{"compound": "polar orthorhombic HfO2", "space_group": "Pca21, No. 29", "system": "silicon-vacancy pair (Si_Hf–V_O), charge -1, spin 1/2, on the O site with 3 Hf at a mean 2.10 Å, about C1 symmetry, nucleus: O with 1 Si at 1.74 Å and 2 Hf at 2.07 to 2.20 Å, 1.74 Å from the atom with the most spin", "method": "hybrid DFT (HSE06)", "remark": "the electron may be partly the host's own", "¹⁷O A-tensor eigenvalue of smallest magnitude [MHz]": -2.00, "principal component of A(¹⁷O) with the second-largest magnitude [MHz]": -2.72, "¹⁷O HFC principal value Aii (greatest in magnitude) [MHz]": -15.5, "core-polarization contribution to the ¹⁷O isotropic hyperfine coupling constant [MHz]": 3.01}
{"compound": "monoclinic ZrO2", "space_group": "P21/c, No. 14", "system": "fluorine-germanium pair (F_O–Ge_Zr), charge 0, spin 1/2, on the O site with 3 Zr at a mean 2.09 Å, about C1 symmetry, nucleus: O with 3 Zr at 2.11 to 2.19 Å, 2.43 Å from the atom with the most spin", "method": "hybrid DFT (HSE06)", "remark": "this charge is never the stable one", "¹⁷O A-tensor eigenvalue of smallest magnitude [MHz]": -25.5, "principal component of A(¹⁷O) with the second-largest magnitude [MHz]": -25.6, "¹⁷O HFC principal value Aii (greatest in magnitude) [MHz]": -48.6, "core-polarization contribution to the ¹⁷O isotropic hyperfine coupling constant [MHz]": 5.81}
{"compound": "alpha-Al2O3", "space_group": "R-3c", "system": "Hf on Al's site next to Zr on Al's site, charge +1, spin 1/2, about C3 symmetry, nucleus: O with 3 Al at 1.84 to 1.99 Å and 1 Zr at 2.02 Å, 2.02 Å from the atom with the most spin, mean of 3 alike", "method": "hybrid DFT (HSE06)", "¹⁷O A-tensor eigenvalue of smallest magnitude [MHz]": -0.09, "principal component of A(¹⁷O) with the second-largest magnitude [MHz]": 0.16, "¹⁷O HFC principal value Aii (greatest in magnitude) [MHz]": -7.25, "core-polarization contribution to the ¹⁷O isotropic hyperfine coupling constant [MHz]": 1.10}